First-principles data

Within r2SCAN, Zn substituting for Ti in β-Al2TiO5 (Cmcm) (1 in 6) is found to have a cell parameter a of 3.625 angstrom, a b lattice parameter of 9.375 angstrom, a lattice parameter c of 9.564 angstrom, a doped-site bond distance d_avg, averaged over the 6 nearest neighbours of 2.032 angstrom and a ΔV/V (per-atom volumes) of 0.051 %.
Within PBEsol, the (11-20) Ge2O6Zr surface (P-31m, No. 162) (9.8 Å thick film) is found to have an ionization energy of 7.54 eV.
Within r2SCAN+SOC, Ge substituting for In in Mg2Ni3In3 (P63/mcm) (1 in 12) is found to have a ΔE_sub of -0.08 eV.
Within PBEsol, Na substituting for Co in D019 MoCo3 (P63/mmc) (1 in 18) is found to have a ΔE_sub of 4.13 eV.
A neutral H interstitial in CaLa6Te8 (I4/mmm) (30-atom cell) was studied in HSE06 (remark: doubtful), where its mean density of states in a window of roughly ±0.4 eV centred on E_F equals 0.302 states/eV per atom.
Within r2SCAN, Cu8Ge (I4/mmm) is found to have a mean density of states in a window of roughly ±0.4 eV centred on E_F of 0.305 states/eV per atom.
Within SevenNet-0 (machine-learned potential), CoMg2Sn (P63/mmc, No. 194) is found to have a formation energy from the elements of -0.09 eV per atom.
Within rev-vdW-DF2, Mo2SeS3 (Pm) is found to have a cell volume per atom of 18.4 Å3/atom.
Within r2SCAN+D3(BJ), As at the Se position (site 3 of 3) in Ge2SSe3 (Cm, No. 8) (5.56% As-doped) is found to have a cell spin magnetic moment of 1 μB and a maximum spin magnetic moment on a single atom of 0.440 μB.
As at the O position (site 1 of 4) in Ba2MgO3 (C2/c, No. 15) (1/12 substitution) was studied in r2SCAN, where its theoretical maximum gap around the Fermi energy equals 1.631 eV and its theoretical highest occupied to lowest unoccupied eigenvalue gap equals 0.000 eV.
Within r2SCAN, W at the Nb position in BaHfNaNbO6 (F-43m, No. 216) (1/4 substitution) (remark: doubtful) is found to have a maximum spin magnetic moment on a single atom of 0.075 μB.
Within HISS, Y at the U position in LiN2U (I41/amd, No. 141) (25% Y-doped) is found to have a cell spin magnetic moment of 1 μB and a maximum spin magnetic moment on a single atom of 0.876 μB.
Within rVV10, a sheet of As2S2Se (P21/c) (1 layer) is found to have a directional harmonic mean hole mass ⟨1/m_h*⟩⁻¹ of 1.259 m_0.
Within r2SCAN, AgRh2Zr2 (P4/mbm, No. 127) is found to have a cell volume per atom of 18.1 Å3/atom.
GeMg4O8Si (Pmc21, No. 26) was studied in rigid-ion Morse (force field), where its cell volume per atom equals 10.9 Å3/atom.
Within PBEsol, the (11-20) BrCsO3 surface (R3m, No. 160) (6.4 Å thick film) is found to have an electron affinity (EA) of 2.11 eV.
Within HSEsol, Mo2ReS9TeW2 (Cm, No. 8) is found to have a maximum spin magnetic moment on a single atom of 0.702 μB.
Within LDA, the (10-10) Al3Pd2PtZr3 surface (P-62m, No. 189) (17.9 Å thick film) is found to have a mean density of states in a window of roughly ±0.2 eV centred on E_F of 0.745 states/eV per atom.
A sheet of ZrSn2Se6 (R-3) (1 layer) was studied in r2SCAN, where its ionization energy equals 6.42 eV.
Within HSE06+BSE, a sheet of GaSF (Pnnm) (1 layer) is found to have an E_b (lowest direct exciton) of 1.332 eV and an energy of the lowest optically active exciton of 3.770 eV.
Hf at the Np position in cubic Laves phase Ir2Np (1/8 substitution) was studied in BEEF-vdW, where its mean density of states in a window of roughly ±0.4 eV centred on E_F equals 1.849 states/eV per atom, its spin polarisation near the Fermi level equals 61.13 %, its cell spin magnetic moment equals 24.03 μB and its maximum spin magnetic moment on a single atom equals 3.586 μB.
Li substituting for In in corundum-type In2O3 (R-3c) (1 in 12) was studied in r2SCAN, where its cell spin magnetic moment equals 2 μB and its maximum spin magnetic moment on a single atom equals 0.374 μB.
Within PBEsol+DMFT, In at the Au position (site 2 of 5) in Au9Ti (C2/m, No. 12) (1/27 substitution) is found to have a largest paramagnetic-state d-shell local moment at long times of 0.276 μB and a highest instantaneous on-site magnetic moment of the d electrons of 1.677 μB.
In3NP2 (Imm2) was studied in HSE06, where its theoretical energy band gap equals 0.24 eV.